First-principles data

According to r²SCAN, Sr3CaIrO6 in R-3c has a thermal pressure at 300 K (a) of 3.8 MPa/K, a thermal pressure at 300 K (b) of 3.8 MPa/K and a thermal pressure at 300 K (c) of 4.2 MPa/K.
At the r²SCAN level, Sm(HCO2)3 in R3m (remark: 4f levels left out) shows an energy above hull of 125 meV/atom and a density of 3.70 g/cm³.